Simulation summary

reaction V(SH)₂(g) + e⁻ → V(SH)(g) + SH⁻(g) | r²SCAN-D4//ωB97X-D3(BJ) (remark: not checked against measurements) | 0 K thermochemical threshold energy: 1.12 eV
SiH₄ adsorbed on the Mo(110) surface precovered with 10.7 × 10^14 O atoms/cm², A = 1.12 nm² | rev-vdW-DF2 (remark: this method missed its lab check on clean surfaces; an adsorbed state may be short-lived; it may split as it lands; the layer has a lower arrangement that the search missed) | adsorption energy ΔE_ads (exothermic negative): -0.69 eV
methylated amorphous SiO₂ with 2.8 × 10¹⁴ Si-CH₃/cm² and 1.4 × 10¹⁴ OH/cm² (SiOCH model), reaction O-H* + Ru(dmpd)2 → O-Ru(dmpd)* + Hdmpd (Ru(dmpd)2 = bis(2,4-dimethylpentadienyl)ruthenium), supercell area of 1.45 nm² | optB88-vdW//r²SCAN+rVV10 (remark: r2SCAN+rVV10 missed its lab check on barriers; one patch of a glass that a learned potential made; the saddle may be that of another motion; the slab may have a lower form) | activation energy from the adsorbed state: 1.32 eV | transition-state energy relative to the separated reactants: 0.17 eV
rutile TiO₂ with 1 Ti replaced by Sc and 1 O by Cl in a supercell of 8 formula units, lowest-energy configuration found, relaxed to zero stress, space group Cm, parent rutile axes with a ≤ b | r²SCAN+rVV10 (remark: not checked against measurements; the cell is polar, so this may be a frozen ferroelectric's response; undoped rutile TiO2 comes out much too soft; includes local shifts around the defects) | ionic polarization calculated from formal charges: 16.0 μC cm⁻²
a-InGaZnO (In:Ga:Zn = 3:1:1), O atom (bonded to 2 In and 1 Ga; 3.44 Å from the defect) at an O vacancy (charge 0; the missing O was bonded to 2 In and 2 Zn; nearest metals In at 1.7 Å, Zn at 2.1 Å, In at 2.2 Å, Zn at 2.6 Å and Ga at 3.2 Å) | DFT (r2SCAN) (remark: not checked against measurements; a learned potential made the glass; with the core hole its sign may differ) | initial-state O 1s core-level shift (CLS) from the mean O binding energy in the defect-free film: -0.15 eV | initial-state O 1s core-level shift (CLS) from the same atom's binding energy in the pristine structure: 0.05 eV
reaction Al(N(CH3)2)2(CH3)* → Al(N(CH3)2)(CH3)* + N(CH3)2* on Al-terminated Al3Ta(110) | harmonic transition-state theory on RPBE//rev-vdW-DF2 | log10 of the rate constant of the forward reaction in s⁻¹ at 200 °C: 4.0 | log10 of the rate constant of the forward reaction in s⁻¹ at 300 °C: 5.6 | log10 of the rate constant of the forward reaction in s⁻¹ at 400 °C: 6.7 | log10 k_b (s⁻¹ per site, unit coverages) at 300 °C: 4.9 | log10 of the reactive uptake coefficient per gas-surface collision at T = 300 °C: -4.1
clean C54-TiSi₂(001) surface, reaction Ru(tmm)(CO)3 → Ru(tmm)(CO)2* + CO* (Ru(tmm)(CO)3 = tricarbonyl(trimethylenemethane)ruthenium) at a full inhibitor layer of acetic acid (bound by AcOH → C2H3O2* + H*; 3.2 per nm²), less one molecule per cell,, supercell area of 1.57 nm² | r²SCAN+rVV10 (remark: not checked against measurements; a spectator ligand has slipped on or left its metal; from a constrained structure, not a true saddle; the slab has a lower form) | transition-state energy relative to the separated reactants: -0.11 eV | activation energy from the adsorbed state: 0.62 eV | TS energy on the inhibited surface relative to that on the uninhibited surface, each at its best site: 2.28 eV
gaseous SnMe(OH)⁺, doublet, cation of: hydroxo(methyl)tin | ωB97X-D3(BJ) | Hirshfeld charge on Sn: 0.91 e | Hirshfeld charge on the CH₃ ligand: 0.20 e | Hirshfeld (stockholder) charge of coordinated OH: -0.10 e | Hirshfeld spin on Sn: 0.50 | Hirshfeld spin population on CH₃: 0.40 | Hirshfeld fragment spin population ρ_spin of the hydroxo ligand: 0.11
SiHI₂ adsorbed on Br-precovered (6.5 nm⁻²) Si-terminated NbSi₂(101̄2), A = 1.53 nm² | r²SCAN+rVV10//rev-vdW-DF2 (remark: the same calculation in rev-vdW-DF2 missed its lab check on clean surfaces; the surface itself rearranges; the layer rearranges into a higher form than its reference, and a lower one may exist) | E_form (ref. HI(g), SiH₄(g), H₂(g)): -1.39 eV
Lu3Ni2Ge3 (Cmcm), r2SCAN structure, axes a < b < c | LAK | resistivity–mean free path product for transport along a, constant-λ approximation: 21.6 ×10⁻¹⁶ Ω m² | (ρ₀λ)_b, constant mean free path: 30.8 ×10⁻¹⁶ Ω m² | resistivity–mean free path product for transport along c, constant-λ approximation: 42.8 ×10⁻¹⁶ Ω m² | resistivity scaling figure of merit ρλ (constant-λ approximation, from orientation-averaged σ): 29.4 ×10⁻¹⁶ Ω m²
N on O's site in amorphous In-Zn oxide (In:Zn = 1:3), charge +1, as N bonded to an O, with O bonded to Zn at 2.01 Å, Zn at 2.17 Å, In at 2.20 Å, and N bonded to Zn at 1.96 Å, Zn at 2.00 Å, Zn at 2.02 Å | DFT (r2SCAN) (remark: a learned potential made the glass) | O–N bond distance: 1.555 angstrom | highest local vibrational mode frequency of the defect (harmonic, frozen host): 729 cm-1 | Bader partial charge on that oxygen: -0.92 e | Bader partial charge on that nitrogen: -0.86 e
substitutional W on the Cu sublattice at the Σ5 (310)/[001] STGB in θ-CuAl₂, area per solute atom of 0.91 nm² | DFT (PBEsol) (remark: not checked against measurements) | change in ideal work of separation per segregant atom, Rice-Wang thermodynamic model, segregant remaining at its as-fractured site (negative if embrittling): 0.35 eV
(110) 180° DW in polar Pca21-phase Hf₀.₇₅Zr₀.₂₅O₂, a twin that exchanges a and b, by the operation (b,a,-c), cations ordered with one Zr in each 12-atom cell | LDA on r²SCAN+rVV10 geometries (remark: not checked against measurements) | E_DW: 546.2 mJ/m² | coherent domain-wall motion barrier per step, with O kept in its cation tetrahedron: 71.5 mJ/m²
bare Cu(111) versus amorphous Al2O3 with 7.2 OH per nm², initial uptake of HfCl4 after the inhibitor (dimethylamino)trimethylsilane (100 Pa; a full layer wherever it stays), precursor at 10 Pa | transition-state theory on optB88-vdW//r²SCAN+rVV10 (no better than guessing on published processes) (remark: r2SCAN+rVV10 missed its lab check on sticking probabilities; first steps on ideal surfaces, not a film's selectivity; one patch of a glass that a learned potential made; the limits are for a further step that takes 1 s or no time; the slab has a lower form; this approach missed its lab check on selectivity) | lower bound on log10 of the ratio of uptake rates, Cu(111) to Al₂O₃, at 150 °C: -4.0 | log10(uptake rate on Cu(111) / uptake rate on Al₂O₃) at 150 °C, upper limit: 4.0
SiO₂ on (001) silicon, added O atom (bonded to 1 H at 1.05 Å and 1 Si at 1.57 Å with an angle of 119°; 2.8 Å into the amorphous SiO2 from the interface) at a Si dangling bond (backed by three O) with added O (charge -1; 3.0 Å into the amorphous SiO2 from the interface) in a stack | r²SCAN ΔSCF on HSE06 geometries (remark: atoms' shifts narrowly missed their lab check; one small model of the interface; a bond of the stack has broken) | E_B − ⟨E_B⟩ for O 1s (average taken inside the amorphous SiO₂ without the defect): -2.49 eV
magnesium-doped HfO₂, antipolar orthorhombic phase (Pbca), 3.12% of cation sites doped, 1.56% of oxygen sites vacant as compensation, relaxed lattice parameters and positions (zero stress), one Hf₃₁MgO₆₃ SQS, no configurational averaging | DFT (PBEsol) (remark: not checked against measurements) | calculated band-gap energy (counting any defect levels): 3.87 eV